DFT results

Compound, Symmetry, System, Functional, Remark, Result
Ca(HSeO3)2·H2O, No. 2, holes, HSE06 with spin–orbit coupling, "The holes are so heavy that they may hop rather than move in bands, which the calculation assumes", highest power factor over relaxation time (300 K) 5.9 ×10¹⁰ W/(m K² s); highest power factor over relaxation time (600 K) 4.7 ×10¹⁰ W/(m K² s); highest power factor over relaxation time (900 K) 4.9 ×10¹⁰ W/(m K² s)
BaGa2O3S, Imm2, at 300 K, r2SCAN, -, median free path (heat carriers) 25 nm; median speed (heat carriers) 2.5 km/s; median lifetime (heat carriers) 8.1 ps
Ba4Hf3O10, No. 139, holes, r2SCAN with spin–orbit coupling, -, Seebeck coefficient at 900 K (doping 1e+18 per cm³) 865 μV/K; Seebeck coefficient at 900 K (doping 1e+19 per cm³) 666 μV/K; Seebeck coefficient at 900 K (doping 1e+20 per cm³) 468 μV/K; Seebeck coefficient at 900 K (doping 1e+21 per cm³) 270 μV/K
claudetite II (diarsenic trioxide), No. 14, holes, r2SCAN with spin–orbit coupling, -, Seebeck coefficient at 600 K (doping 1e+18 per cm³) 656 μV/K; Seebeck coefficient at 600 K (doping 1e+19 per cm³) 458 μV/K; Seebeck coefficient at 600 K (doping 1e+20 per cm³) 264 μV/K; Seebeck coefficient at 600 K (doping 1e+21 per cm³) 96 μV/K
3R-molybdenum sulfoselenide, No. 160, -, r2SCAN+rVV10, -, highest mode slope 2.2 cm-1/GPa; highest mode Gruneisen parameter 0.20; least Gruneisen parameter of modes from 50 cm-1 0.2; bulk modulus 39 GPa
dizinc titanate, No. 227, at T = 300 K, r2SCAN, -, frequency below which heat is carried (50%) 56 cm-1; frequency below which heat is carried (90%) 181 cm-1
In2TeSe, P-6m2, -, r2SCAN+rVV10 and r2SCAN, -, strongest infrared line 168 cm-1; strongest infrared line's intensity 249 km/mol; total infrared intensity 471 km/mol; highest polar longitudinal frequency 191 cm-1
Ba3AsN, P63/mmc, electrons, r2SCAN with spin–orbit coupling, "The undoped crystal's own electrons and holes change the coefficient by 10 μV/K or more up to 10¹⁸ per cm³ at 900 K, and the second set's often at heavier doping and lower temperature too. Those values hang on the gap, and on giving electrons and holes the same relaxation time. r2SCAN usually makes a gap too narrow. HSE06 gives these bands a gap of 1.40 eV", Seebeck coefficient at 900 K (doping 1e+18 per cm³) -614 μV/K; Seebeck coefficient at 900 K (doping 1e+19 per cm³) -429 μV/K; Seebeck coefficient at 900 K (doping 1e+20 per cm³) -242 μV/K; Seebeck coefficient at 900 K (doping 1e+21 per cm³) -113 μV/K